First-principles data

When sudburyite (PdSb) (space group P63/mmc) is calculated with DFT-r2SCAN, the calculated band gap is 0.0 eV. Measurements on it find a band gap of 0 eV (B8_1, a metal, no gap). We ran a photodiode's simulation (drift-diffusion, with HSE06's gap and carriers and r²SCAN+rVV10's spectrum) on Rb2WSe4 (rubidium tetraselenotungstate) (space group Pnma) and found that its bandwidth-efficiency product (BEP) is 0.00 GHz. We ran DFT-PBEsol on La2ON (space group R-3m) (wavelength: 633, thickness: 10) and found that its smallest principal value of ħω_p is 5.27 eV, its ratio of the second-largest to the largest principal plasma energy is 1, its energy width ΔE of the transparent range above the lowest plasmon resonance is 0.45 eV, its spectral reflectance at 633 nm is 39 %, its localized surface plasmon resonance quality factor −ε1/ε2 at 633 nm is 0.68 and its lightness L* is 35. We ran r²SCAN+U with the gap of HSE06, with independent particles on Au2V2O7 (gold vanadium oxide) (space group C2/c) and found that its film extinction coefficient at 365 nm is 0.39 and its n_film(365 nm) is 2.03. We ran DFT-r2SCAN on the (103) surface of Nd2Rh2Pd4B (space group P4/mmm) and found that its electron work function is 3.5 eV. When intermetallic CsPt2Bi2 (space group C2/m) is calculated with r²SCAN+rVV10, the B0 is 32 GPa. When ordered Mg0.75Cd0.25O (space group Pmn21) is calculated with DFT-HSE06, the calculated lowest direct bandgap is 3.87 eV. When Sc4As3Se (space group Cmmm) is calculated with DFT-r2SCAN, the enthalpy of formation is -1.7 eV per atom. We ran Boltzmann equation in PET-MAD, on a structure that the potential relaxed and DFT didn't on CuZn2GaTe4 (copper zinc gallium telluride) (space group I-42m) (temperature: 300) and found that its orientationally averaged κph at room temperature from the BTE with MLIP force constants is 12.75 W/(m K), its maximum directional lattice thermal conductivity κ_lat at room temperature (BTE with MLIP force constants) is 13.24 W/(m K), its smallest eigenvalue of κ_lat (ML potential, phonon BTE, T = 300 K) is 12.51 W/(m K), its ratio of κL along the most conductive direction to that along the least conductive at room temperature (Boltzmann transport, ML interatomic potential) is 1.06, its κL,avg (300 K, isotopically pure, BTE, MLIP) is 13.11 W/(m K) and its average fractional linewidth Γ/ω at room temperature from the phonon BTE with an ML potential is 1.04 %. When BaAg2SnS4 (barium silver tin sulfide) (space group I222) is calculated with DFT-r2SCAN, the phonon thermal conductivity κph in the direction where it is highest, from the Boltzmann equation with r2SCAN at room temperature is 0.81 W/(m K). We ran DFT-r2SCAN on bixbyite In2O3 (space group Ia-3) and found that its conduction-band density of states effective mass is 0.21 m_0, its m*_DOS,h is 14.82 m_0, its minimum energy separation to the next conduction band for states near the CBM is 4.11 eV, its minimum directional electron effective mass is 0.21 m_0, its effective electron mass mn* in the direction of largest mass is 0.21 m_0 and its splitting between the spin-up and spin-down conduction band minima is 0.00 eV. Experimentally, it has an electron mass of 0.3 m_e (density-of-states). When a (121) slab of intermetallic Sc3Cu (space group Pnma) is calculated with DFT-r2SCAN, the electron work function is 3.4 eV. When B2 strontium sulfide is calculated with DFT-r2SCAN, the enthalpy of formation is -2.2 eV per atom. Measurements on SrS (Fm-3m) find a formation enthalpy of -473 kJ/mol (298 K). We ran r²SCAN, with HSE06's ε∞ on Gd5C2Cl9 (space group P21/c) and found that its total (electronic + ionic) dielectric constant is 7. We ran DFT-r2SCAN on a (130) slab of Y4TaN5 (yttrium tantalum nitride) (space group I4) and found that its surface energy γ is 1.2 J m⁻². We ran r²SCAN+rVV10 on BaB2Se6 (space group Cmce) and found that its B0 is 31 GPa.